SOGGA11 run on Sr6Pb2SO (space group Fm-3m) (remark: doubtful: the cell and its end members may not have kept one structure) finished: ΔE_mix vs. Pm-3m Sr3PbO and Pm-3m Sr3PbS = 1.891 meV atom⁻¹